DFT results

With LDA, we obtain for B2 lanthanum arsenide a theoretical electronic band gap of 0.00 eV.
With EAM (force field), we obtain for Ti5Cu3Al2 [P3m1] a C44 of 27.33 GPa, a Poisson's ratio (Voigt–Reuss–Hill average) of 0.346, a vL (polycrystal) of 5.115 km/s, an aggregate shear-wave velocity VS of 2.483 km/s and a Debye temperature ΘD from the average sound velocity of 329.1 K.